formula  symmetry  system  functional  remark  result  experiment
RuNiSi$_{2}$  Pmn2$_{1}$, orthorhombic  (0 1 0) surface, 10.9 Å film  LAK  -  work function 4.59 eV  -
AlSc$_{2}$N$_{3}$  Immm, orthorhombic  (0 0 1) surface, 4.6 Å film  revPBE  -  work function 2.62 eV  -
As$_{2}$Te$_{3}$ (diarsenic tritelluride)  C2/m, monoclinic  two-dimensional structure, 3 layers  PBE+D3(BJ)  -  ionization potential 4.73 eV  -
half-Heusler YAuSn  -  (1 1 0) surface, 11.7 Å film  DFT-PBE  doubtful: it includes the strain energy of another functional's geometry  surface energy 1.23 J/m²  -
Ta$_{2}$WTiSi$_{4}$  Pmm2, orthorhombic  neutral Ta antisite on the Ti site (TaTi), 32-atom cell  r2SCAN+rVV10  -  density of states within about 0.4 eV of the Fermi level 0.419 states/eV per atom  -
Ni4Si3Ge  Pm  Zn substituting for Si (next to 2 Ge and 6 Ni), 16.7% Zn  DFT-PBEsol  -  lattice constant a 5.317 Å; lattice constant b 3.180 Å; lattice constant c 5.787 Å; mean distance from the doped site to its 8 nearest neighbours 2.521 Å; change in volume per atom 0.695 %  -
Ni$_{2}$SiGe  Pmc2$_{1}$, orthorhombic  (0 1 0) surface, 16.9 Å film  DFT-PBEsol  -  work function 4.44 eV  -
GeSiCSn  P3m1, trigonal  neutral Ge antisite on the Sn site (GeSn), 36-atom cell, from the pure elements  PET-MAD-S 1.6 (machine-learned potential)  -  defect formation energy 0.32 eV  -
InGaSb$_{2}$  Pmn2$_{1}$, orthorhombic  (1 0 0) surface, 8.8 Å film  DFT-r2SCAN  doubtful: it includes the strain energy of another functional's geometry  surface energy 0.40 J/m²  -
TiMoTe$_{4}$  C2/m, monoclinic  two-dimensional structure, 2 layers  rev-vdW-DF2  -  cleavage energy 0.41 J/m²  -
wurtzite MgS  P63mc  -  DFT-PBEsol  -  lattice constant a 4.026 Å; lattice constant c 6.418 Å; density 2.078 g/cm³; mean distance to the nearest neighbour 2.444 Å; mean distance from S to its 4 nearest neighbours 2.446 Å  MgS (Fm-3m): density 2.68 g/cm³ (pycnometry)
W$_{5}$Mo$_{2}$  Fmmm, orthorhombic  (1 0 0) surface, 7.9 Å film  DFT-r2SCAN  -  work function 4.26 eV  -